DFT results

- ZnCoIr₂, (110) slab, about 8 Å thick: HSE calculated band gap 0.00 eV
- ZrCl₂ [Fmm2]: HSE06+D3(BJ) calculated band gap 1.34 eV
- perovskite CuRbF₃ [I4/mcm], (100) facet, 8.8 Å film: PBEsol+DMFT calculated band gap 5.34 eV
- VMoW₂O₈ [Cmm2], (010) facet, 6.8 Å film: HSE calculated band gap 0.29 eV
- GaHf₄GeC₂ [P-6m2]: HSE calculated band gap 0.00 eV
- SbS₂ [C2/m], free-standing 2D crystal, 1 layer: GW (G₀W₀@r²SCAN) calculated band gap 2.81 eV
- C49-TiSi₂, (110) facet, 6.8 Å film: HSE12s calculated band gap 0.00 eV [observed: bulk TiSi2 (C49, Cmcm): band gap 0 eV (metallic, no gap)]
- Ta2W [Cmcm], (001) surface, 9.2 Å film: HSE calculated band gap 0.00 eV
- In₂AgAu₂ [Pmmn]: HSE calculated band gap 0.00 eV
- ZrMgO₃ [R-3], (11-20) facet, 10.7 Å film: HISS calculated band gap 5.76 eV
- Pd₄P [I4₁/a], (001) facet, 11.1 Å film: GGA-PBEsol calculated band gap 0.00 eV
- Cu₄Pt₅W [P4/mmm], (101) facet, 10.9 Å film: HSE calculated band gap 0.00 eV
- Al₃In₂RhY₃ [P-62m], (10-10) facet, 18.5 Å film: HSE12 calculated band gap 0.00 eV
- Sc3Cu [Pnma]: r²SCAN calculated band gap 0.00 eV
- PbMn₂Sc₂Si [Imma]: HSE calculated band gap 0.00 eV
- CrSi [P4/nmm], (001) facet, 10.3 Å film: GGA-PBEsol calculated band gap 0.00 eV [observed: bulk CrSi (P213): band gap 0 eV (metallic, no gap)]
- La2SiBr2 [C2/m]: HSE06+D3(BJ) calculated band gap 0.61 eV
- In₂MgP₂ [P6₃/mmc], (10-10) facet, 6.8 Å film: GGA-PBEsol calculated band gap 0.00 eV
- AuRh₄Ti₃ [R-3m], (10-10) facet, 3.8 Å film: HISS calculated band gap 0.00 eV
- PtTi₂ScN [I4/mcm], (100) facet, 5.7 Å film: r²SCAN+SOC calculated band gap 0.00 eV
- Ta5Mo3 [C2/m]: HISS calculated band gap 0.00 eV
- Heusler InCu₂Mn: GGA-PBEsol calculated band gap 0.00 eV
- Ta8Zn, (110) film, about 14 Å thick, with Nb for the outermost Ta: HISS calculated band gap 0.00 eV
- NiRuTi₂Sb₂ [I-42d]: r²SCAN+rVV10 calculated band gap 0.47 eV
- SrPtAuSn2, (100) film, about 9 Å thick (on the ordered crystal's own axes), with Ge for the outermost Sn: mBEEF calculated band gap 0.00 eV
- Hf₄Se₃STe₄ [Cm]: LDA calculated band gap 0.00 eV
- Cu₂SiSe₃ [Imm2]: LDA calculated band gap 0.00 eV
- ordered Hf₀.₂Ti₀.₈C [I4/mmm]: OFR2 calculated band gap 0.00 eV
- Cr₄N [Fdd2]: HISS calculated band gap 0.00 eV
- CaRhCoP2 [I-4m2], (100) surface, 5.8 Å film: PBEsol+DMFT calculated band gap 0.00 eV
- Cu₂AgMg, (100) slab, about 10 Å thick ({110} on the underlying tetragonal axes): GGA-PBEsol calculated band gap 0.00 eV
- RhLaSb₂ [P4/nmm], (101) facet, 12.0 Å film: r²SCAN calculated band gap 0.00 eV